DFT results

Crystal, Space group, System, Theory, Remark, Defect formation energy [eV]
BaAl2S4, P4/nbm, "neutral missing S atom, supercell size: 28 atoms, reference: pure elements", LDA, doubtful: it includes the strain energy of another functional's geometry, 3.82
La3InSn3, P-1, "neutral missing La atom (8-fold site), supercell size: 28 atoms, reference: pure elements", r²SCAN+SOC, doubtful: it includes the strain energy of another functional's geometry, 2.91
InGaAl4As6, P3m1, "neutral As-on-Ga antisite, 48-atom cell, from the pure elements", GGA-PBEsol, -, 1.74
K2RuF2Cl4, C2/m, "neutral H interstitial, supercell size: 36 atoms, reference: pure elements", r²SCAN, -, 2.26
RbK3Au2P2, Pm, "neutral Au-on-K antisite (site 3 of 3), supercell size: 32 atoms, reference: pure elements", HSE, doubtful: it includes the strain energy of another functional's geometry, 1.18
Sn3PtS5Te3, Cm, "neutral Sn vacancy (site 3 of 3), 24-atom cell, from the pure elements", r²SCAN+D3(BJ), doubtful: it includes the strain energy of another functional's geometry, 1.90
InGa2Sn, P4/nmm, "neutral missing Ga atom (8-fold site), supercell size: 32 atoms, reference: pure elements", HSE, doubtful: it includes the strain energy of another functional's geometry, 0.16
Mg3Y3PdGa2, P31m, "neutral Pd-on-Mg antisite, supercell size: 27 atoms, reference: pure elements", OFR2, doubtful: it includes the strain energy of another functional's geometry, -0.15